Computed values

When HfP₂Se₆ [R3, rhombohedral] is calculated with r²SCAN and r²SCAN+rVV10, the low-frequency dielectric constant is 9.9.
We ran r²SCAN+U and HSE06 on CrO₄Sm [I4₁22, tetragonal] and found that its low-frequency dielectric constant is 12.3.